compound, space group, case, method, calculated energy gap [eV], experiment
wurtzite ZnSe, P63mc, "+3% uniaxial strain along [11-20], other dimensions held", r2SCANh, 2.28, "unstrained ZnSe (wurtzite, P63mc): band gap = 2.8 eV"